First-principles data

the reaction CH2CH(CH)O* + O* → CHCH(CH)O* + OH* on Rh(100) / optB88-vdW//rev-vdW-DF2 (remark: the same calculation in rev-vdW-DF2 missed its lab check) / ΔE‡ from the separately adsorbed reactants 1.19 eV
reaction Ir(acac)(CO)2* + O* → Ir(acac)(CO)* + CO2* on Ir(211) precovered with 7.7 O per nm², 1.82 nm² cell, acac: acetylacetonate / optB88-vdW//rev-vdW-DF2 (remark: the same calculation in rev-vdW-DF2 missed its lab check on clean surfaces' barriers; an adsorbed state may be short-lived; it may split as it lands; the path may rise further; only an estimate, as no saddle converged) / ΔE‡ from the separately adsorbed reactants 0.90 eV